When the reaction [CH3O3S]* + HfCl4 → Cl* + [CH3O3S]HfCl3 at a full inhibitor layer of methanesulfonic acid (bound by MeSO3H + OH* → CH3SO3* + H2O; 3.4 per nm²) on amorphous SiO$_2$ surface with an OH density of 4.1 nm⁻² (1.45 nm² cell) is calculated with HSE06-D3(BJ)//r2SCAN+rVV10 (remark: not checked against measurements; one patch of a glass that a learned potential made; the slab has a lower form), the transition-state energy (relative to the separated reactants) is -0.09 eV, the activation barrier (from the adsorbed state) is 1.30 eV, the reaction energy (from the separated reactants to the adsorbed products) is -0.95 eV and the reaction energy (from the separated reactants to the separated products) is 0.48 eV.